DFT results

Pb4SeS2Te [C2/m]; PET-MAD-S 1.6 (machine-learned potential); E_form -0.63 eV/atom
MgYZn2Pb [I-4m2]; HSE06; D(E) averaged from about 0.2 eV below to about 0.2 eV above E_F 0.190 states/eV per atom
Na2TlPS4 [I-42m]; BEEF-vdW; E_form -0.82 eV/atom
HfSn2PtS8 [C2/m], -1.5% biaxial strain in the (100) plane; PET-OMAD-S (machine-learned potential); lowest q = 0 optical phonon frequency ν_opt (minus sign if imaginary) -50.12 cm^-1
SnPbSi2O8 [Cmm2]; PBEsol; bulk modulus B_0 209 GPa
Be2Si2P3Sb [C2]; PBEsol; V/N 18.1 Å³/atom
B1 InN; PET-OMAD-S (machine-learned potential); bulk modulus B_0 172 GPa [measured: bulk modulus = 163 GPa (rock-salt, high-pressure phase, zero-pressure value, energy-dispersive XRD)]
Hf2N2Se [P63/mmc], +1.5% biaxial strain in the (0001) plane, other dimensions held; PET-OMat-S (machine-learned potential) (remark: without LO-TO splitting); highest-frequency Γ mode without LO–TO splitting 647 cm^-1